First-principles data

We ran DFT-r2SCAN on an H atom (neighbours Ga at 1.65 Å (which has 4 O), Zn at 1.69 Å (3 O); nearest O at 2.63 and 2.64 Å) at an O vacancy holding one H (charge +1; as H on metal; the missing O was bonded to 2 Ga and 1 Zn; nearest metals Zn at 1.7 Å, Ga at 1.8 Å, Ga at 3.1 Å, Ga at 3.3 Å and Ga at 3.3 Å) in amorphous Ga-Zn oxide (Ga:Zn = 2:1) (remark: such values missed their lab check, which had only other elements; a learned potential made the glass) and found that its ²H QCC (C_Q) is 0.083 MHz and its η (EFG) is 0.26.